Q: What does r²SCAN on r²SCAN+rVV10 geometries give for a Cl atom (in Cl3Zr; bonded to Zr; accepting an H bond from O) of the adsorbed product of the step O-H* + ZrCl4 → O-ZrCl3* + HCl on hydroxylated β-Ga2O3(010), with 5.8 terminal OH and 5.8 bridging OH per nm² (coverage 0.73 per nm²) (remark: the product may have lower forms)?
A: The Bader atomic charge q(Cl) in the electronic ground state is -0.68 e, the Q$_{Bader}$ of Cl (final state, incl. core-hole charge) is 0.02 e and the core-hole-induced increase in the adsorbate's Bader electron count (overestimates CT) is 0.22.

Task: estimate the r²SCAN on r²SCAN+rVV10 geometries result for a Cl atom (in AlCl2; bonded to Al, and to Ti of the surface; one of 2 alike) of the adsorbed product of the step AlCl3 → AlCl2* + Cl* on clean TiN(100) surface (0.86 nm⁻² coverage) (remark: the product may have lower forms).
Answer: Bader atomic charge q(Cl) in the electronic ground state -0.81 e, Q$_{Bader}$ of Cl (final state, incl. core-hole charge) -0.10 e, core-hole-induced increase in the adsorbate's Bader electron count (overestimates CT) 0.61 and highest minus lowest initial-state Cl 2p3/2 core-level shift (CLS) among like atoms 0.06 eV

Q: What does r²SCAN on r²SCAN+rVV10 geometries give for a Cl atom (bonded to Ta; Cl-Ta 2.37 Å; one of 4 alike) of intact adsorbed TaCl5 on 2×1-reconstructed Si(100) slab with both atoms of every dimer singly F-terminated (0.85 nm⁻² coverage)?
A: The Bader atomic charge q(Cl) in the electronic ground state is -0.56 e, the Q$_{Bader}$ of Cl (final state, incl. core-hole charge) is 0.05 e and the core-hole-induced increase in the adsorbate's Bader electron count (overestimates CT) is 0.13.

Q: What does r²SCAN on r²SCAN+rVV10 geometries give for a Cl atom (in Cl3Ti; bonded to Ti, and to 2 Hf of the surface) of the adsorbed product of the step TiCl3* → TiCl2* + Cl* (earlier: TiCl4 dissociates at its bond to Cl) on bare m-HfO$_2$(-111) surface (0.76 nm⁻² coverage) (remark: the product may have lower forms)?
A: The Bader atomic charge q(Cl) in the electronic ground state is -0.72 e, the Q$_{Bader}$ of Cl (final state, incl. core-hole charge) is 0.00 e and the core-hole-induced increase in the adsorbate's Bader electron count (overestimates CT) is 0.20.

Q: What does r²SCAN on r²SCAN+rVV10 geometries give for a Cl atom (bonded to In, and to Rh of the surface; one of 3 alike) of intact adsorbed InCl3 on bare (111)-oriented rhodium surface (1.01 nm⁻² coverage) (remark: at best metastable, as a reacted form is lower)?
A: The Bader atomic charge q(Cl) in the electronic ground state is -0.52 e, the Q$_{Bader}$ of Cl (final state, incl. core-hole charge) is -0.02 e and the core-hole-induced increase in the adsorbate's Bader electron count (overestimates CT) is 0.71.

Q: What does r²SCAN on r²SCAN+rVV10 geometries give for a Cl atom (in Cl3H2NTa; bonded to Ta; accepting 2 H bonds from N; one of 3 alike) of the adsorbed product of the step N-TaCl4* + NH2 → N-TaCl3(NH2)* + Cl (earlier: TaCl5 binds at N-H and loses Cl as HCl) on θ-TaN(0001), with a full layer of NH in the places of the next N (1.12 nm⁻² coverage) (remark: an idealized termination; the product may have lower forms)?
A: The Bader atomic charge q(Cl) in the electronic ground state is -0.62 e, the Q$_{Bader}$ of Cl (final state, incl. core-hole charge) is 0.02 e, the core-hole-induced increase in the adsorbate's Bader electron count (overestimates CT) is 0.65 and the highest minus lowest initial-state Cl 2p3/2 core-level shift (CLS) among like atoms is 0.16 eV.

Q: What does r²SCAN on r²SCAN+rVV10 geometries give for a Cl atom (bonded to Si; accepting an H bond from N; one of 2 alike) of intact adsorbed SiH2Cl2 on AlN(10-10) with 1 ML of NH$_2$ on Al and 1 ML of H on N (1 ML = one per top-layer atom of that element) (1.08 nm⁻² coverage) (remark: partly dissociated, with a bond stretched by over 18%)?
A: The Bader atomic charge q(Cl) in the electronic ground state is -0.77 e, the Q$_{Bader}$ of Cl (final state, incl. core-hole charge) is 0.00 e, the core-hole-induced increase in the adsorbate's Bader electron count (overestimates CT) is 0.16 and the highest minus lowest initial-state Cl 2p3/2 core-level shift (CLS) among like atoms is 0.12 eV.

Q: What does r²SCAN on r²SCAN+rVV10 geometries give for a Cl atom (bonded to 3 Pt of the surface) of the adsorbed product of the step SiCl4 → SiCl3* + Cl* on bare (111)-oriented platinum surface (0.94 nm⁻² coverage) (remark: the program warned about the relaxation's electronic state; the product may have lower forms)?
A: The Bader atomic charge q(Cl) in the electronic ground state is -0.30 e, the Q$_{Bader}$ of Cl (final state, incl. core-hole charge) is 0.04 e and the core-hole-induced increase in the adsorbate's Bader electron count (overestimates CT) is 0.69.